Computed values

Formula, Symmetry, System, Method, Calculated Eg (direct) [eV]
MgB₂H₈, "P4₂nm, tetragonal", +0.5% biaxial strain in the (100) plane, DFT-LDA, 5.280